First-principles data

- Al3Co5 (Cmmm): DFT-LDA (remark: doubtful: it includes the strain energy of another functional's geometry) E_f -0.4 eV per atom
- C18H10Cl2O2S2 (P-1), +1.5% uniaxial strain along [100]: r²SCAN+D3(BJ) (remark: doubtful) effective mass of electrons 4.99 m₀
- BiIn2As (P-4m2): DFT (PBEsol) elastic stiffness constant C44 21.47 GPa, νH 0.325, polycrystalline P-wave velocity 3.217 km/s, polycrystalline transverse sound velocity 1.639 km/s, Debye temperature ΘD from the average sound velocity 170.7 K
- SnCdBr6 (P-3): DFT (PBEsol) E_f -0.8 eV per atom
- Pb2CaTe3 (C2/m): SG4 calculated band gap Eg 1.2 eV
- ZnAg2F4 (Aem2): DFT (PBEsol) volume per atom 15 Å3/atom
- HfSe2 (Pa-3): rev-vdW-DF2 Hill shear modulus 33.79 GPa, VRH Young's modulus 90.20 GPa, relative energy vs. the Pnma polymorph 93.21 meV atom⁻¹, νH 0.335, polycrystalline P-wave velocity 4.151 km/s, polycrystalline transverse sound velocity 2.068 km/s
- Li2RbTlTe2 (P4mm): DFT (PBEsol) (remark: doubtful) effective mass of electrons 0.39 m₀